We ran LAK with a full core hole on r2SCAN geometries on the O atom (of those within 4 Å) whose 1s level changes most at an O vacancy (charge +2) in underdense amorphous InGaZnO4 of density 5.53 g/cm³ (remark: such values missed their lab check; a learned potential made the glass; some sites include a lasting rearrangement of the glass) and found that its change in centroid energy of an atom's O K-edge absorption on introducing the defect, average of 16 sites is -0.10 eV, its ΔE_centroid (O K-edge XAS, same atom with defect minus without, min over 16 sites) is -0.39 eV, its O K-edge absorption centroid shift relative to the same atom without the defect, maximum over 16 sites is 0.51 eV and its 1σ scatter of the O K-edge XAS center-of-gravity shift over 16 sites is 0.22 eV.
We ran r2SCAN ΔSCF on r2SCAN+rVV10 geometries on an O atom (in O2; bonded to O, and to Si of the surface) of reacted O2 (turned into CH3O2 (with CH3 from the slab, on Si)) on α-cristobalite SiO2(101) with 4.9 Si-CH3 per nm² (coverage 0.61 per nm²) (remark: not checked against measurements; other products may be lower) and found that its O 1s XPS peak shift in binding energy, referenced to O with 2 bonded H neighbours in H2O vapour is -1.94 eV, its O 1s BE shift, initial-state part (reference: O bonded to 2 H in gas-phase H2O) is 0.97 eV and its O 1s final-state shift (screening part only) vs. O bonded to 2 H in H2O(g) is -2.91 eV.